Within GFN1-xTB (tight binding), C1 Ge3 Si3 Ta1 in P3m1, no. 156 (remark: without LO-TO splitting) is found to have a maximum zone-center phonon frequency (no LO-TO splitting) of 765 cm-1. Within PET-MAD-S 1.6 (machine-learned potential), Al1 Ba1 Cu1 S3 in Cmcm, no. 63 (remark: without LO-TO splitting) is found to have a maximum zone-center phonon frequency (no LO-TO splitting) of 342 cm-1. O6 Pt1 Sr2 Zr1 in I4/m, no. 87 was studied in DFT-PBEsol (remark: without LO-TO splitting), where its maximum zone-center phonon frequency (no LO-TO splitting) equals 806 cm-1. F6 Mn1 Tl2 in P-3m1, no. 164 was studied in CHGNet 0.3.0 (machine-learned potential) (remark: without LO-TO splitting), where its maximum zone-center phonon frequency (no LO-TO splitting) equals 608 cm-1. Ga3 Ir3 Nb1 Ta2 in Amm2, no. 38 was studied in PET-MAD-S 1.6 (machine-learned potential) (remark: without LO-TO splitting), where its maximum zone-center phonon frequency (no LO-TO splitting) equals 243 cm-1. Fe1 Ni1 Pd1 V1 in P2/m, no. 10 was studied in SevenNet-0 (machine-learned potential) (remark: without LO-TO splitting), where its maximum zone-center phonon frequency (no LO-TO splitting) equals 257 cm-1. Within DFT (LDA), CaIn3 in Pm-3m (remark: without LO-TO splitting) is found to have a maximum zone-center phonon frequency (no LO-TO splitting) of 193 cm-1. Within MACE-MPA-0 (machine-learned potential), Fe1 Ni6 Rh1 in Fmmm, no. 69 (remark: without LO-TO splitting) is found to have a maximum zone-center phonon frequency (no LO-TO splitting) of 251 cm-1.